First-principles data

Within r2SCAN+U, CaNiMoO6 [P-1] is found to have a calculated density of 4.30 g/cc and an energy above the convex hull of competing phases of 86 meV per atom. Within DFT (r2SCAN), monoclinic BaGdO [P2_1/c] is found to have a net spin moment of 0.0 μ_B/atom. Within DFT (r2SCAN), hexagonal Hf3Fe3Ga2Si [P-62m] is found to have a maximum local magnetic moment of 2.20 Bohr magnetons, a spontaneous magnetization of 0.00 T, an absolute value of the spin polarization at EF of 0.00 % and an energy of the lowest non-ferromagnetic order relative to the ferromagnetic state of -44 meV per magnetic atom. Within DFT (r2SCAN), HfTiN2 [R-3m] is found to have a cell volume per atom of 11 Å³ per atom. Within DFT (r2SCAN), cubic CrTi3N4 [Pm-3m] is found to have a calculated density of 5.59 g/cc, an energy above the convex hull of competing phases of 20 meV per atom, a cohesive energy of the solid of 6.24 eV/atom and a N(EF) of 0.38 per eV per atom. CuZrO3 [P21/m] was studied in DFT (r2SCAN), where its maximum local magnetic moment equals 0.57 Bohr magnetons and its spontaneous magnetization equals 0.00 T. A (011) slab of orthorhombic Ba2Ge [Pnma] was studied in DFT (r2SCAN), where its surface energy σ equals 0.5 J/m2. LiV2C21S4 [P1] was studied in DFT (r2SCAN) (remark: the magnetic order is undecided), where its net spin moment equals 0.1 μ_B/atom. Within DFT (r2SCAN), monoclinic ScRu3Au [P2/c] is found to have a formation energy from the elements of -0.3 eV/atom. Within DFT (PBEsol), MnN [Pmn21] is found to have a calculated density of 6.02 g/cc. trigonal MoCrB4 [P3m1] (double counting: fixed, bands: r2scan, kelvin: 600) was studied in r2SCAN+DMFT at 600 K with a fixed double counting, where its percentage of magnetic-ion-derived states at the poorer edge of the DMFT gap Eg, reported as 0 if Eg is zero or set by a wide band equals 0.00 %. Within r2SCAN+rVV10, t-ZrO2 (non-spin-polarized) is found to have a theoretical smallest direct gap of 4.71 eV. In the lab, ZrO2 (tetragonal, P42/nmc) shows a smallest direct gap of 5.87 eV (film, nanostructure, 5 nm layers in Al2O3 nanolaminate, Al2O3 absorption subtracted, optical transmission and reflection).